First-principles data

r²SCAN run on tetragonal Co2HfP2 (I4/mmm) finished: mean atomic volume = 12.5 Å^3/atom
r2SCAN+rVV10 run on monoclinic Ce3Cs2S6 (C2/m) finished: mean atomic volume = 33.3 Å^3/atom